{"compound": "NaLaSnSe4", "space_group": "Pmc21", "method": "r2SCAN+rVV10", "net moment [μB per atom]": 0.0}
{"compound": "KInCl", "space_group": "P4/nmm", "method": "r2SCAN+rVV10", "net moment [μB per atom]": 0.0}
{"compound": "Tc2OsC", "space_group": "P-6m2", "method": "DFT (r2SCAN)", "net moment [μB per atom]": 0.0}
{"compound": "TaNbSn", "space_group": "Fdd2", "method": "DFT (r2SCAN)", "net moment [μB per atom]": 0.0}
{"compound": "Ca6Tl5F2", "space_group": "I4/mmm", "method": "r2SCAN+rVV10", "net moment [μB per atom]": 0.0}
{"compound": "PdSb6", "space_group": "R-3", "method": "DFT (r2SCAN)", "net moment [μB per atom]": 0.0}
{"compound": "KHS", "space_group": "P21/m", "method": "r2SCAN+rVV10", "net moment [μB per atom]": 0.0}
{"compound": "CaAlNbO5", "space_group": "Cc", "method": "DFT (r2SCAN)", "net moment [μB per atom]": 0.0}
{"compound": "Mg3Sn", "space_group": "I4/mmm", "method": "DFT (PBE)", "net moment [μB per atom]": 0.0}
{"compound": "MgNb2B6", "space_group": "P6/mmm", "method": "DFT (r2SCAN)", "net moment [μB per atom]": 0.0}
{"compound": "NaNbO2", "space_group": "R3m", "method": "hybrid DFT (HSE06)", "net moment [μB per atom]": 0.0}
{"compound": "HfTa15O35", "space_group": "Pm", "method": "DFT (r2SCAN)", "net moment [μB per atom]": 0.0}
{"compound": "ZrBr2", "space_group": "P-3m1", "method": "DFT (PBE)", "net moment [μB per atom]": 0.0}
{"compound": "Li2IrSn", "space_group": "F-43m", "method": "DFT (PBEsol)", "net moment [μB per atom]": 0.0}
{"compound": "Sr3As14", "space_group": "P21/c", "method": "r2SCAN+rVV10", "net moment [μB per atom]": 0.0}
{"compound": "In2Ga2Si3O10", "space_group": "Fdd2", "method": "DFT (r2SCAN)", "net moment [μB per atom]": 0.0}
{"compound": "TaN", "space_group": "I41md", "method": "DFT (r2SCAN)", "net moment [μB per atom]": 0.0}
{"compound": "YbSnAs", "space_group": "P4/nmm", "method": "DFT (r2SCAN)", "remark": "the magnetic order is undecided", "net moment [μB per atom]": 0.0}
{"compound": "RbAu", "space_group": "P-4m2", "method": "DFT (r2SCAN)", "net moment [μB per atom]": 0.0}
{"compound": "NiSbTe", "space_group": "P3m1", "method": "DFT (PBE)", "net moment [μB per atom]": 0.0}
{"compound": "AgCdScI6", "space_group": "P1", "method": "r2SCAN+rVV10", "net moment [μB per atom]": 0.0}
{"compound": "Li2Zn2TlP3", "space_group": "Imm2", "method": "DFT (r2SCAN)", "net moment [μB per atom]": 0.0}
{"compound": "Ca3Cu2N3", "space_group": "I4/mmm", "method": "DFT (PBE)", "net moment [μB per atom]": 0.0}
{"compound": "KCuTiS3", "space_group": "Pnma", "method": "DFT (r2SCAN)", "net moment [μB per atom]": 0.0}